Simulation summary

Calculations on Pd at the Mo(110)/TiN(111) coincidence interface with N-terminated TiN (optimal segregation site, A = 0.98 nm² per solute, coincidence lattice of 14:13 surface meshes, azimuthal rotation 0.8°, TiN strained by 0.2% and -2.7%) with DFT-r2SCAN (remark: an idealized interface, with no sites tried inside the TiN) yield a d_min(Pd-Mo) at the Pd solute of 2.72 Å, a d_min(Pd-N) at the Pd solute of 3.51 Å, a Q_Bader(Pd solute) of -0.89 e, a magnetic moment of the Pd solute (Hirshfeld) of 0.00 Bohr magnetons and an atomic volume of the Pd solute (Voronoi) of 16.2 Å³.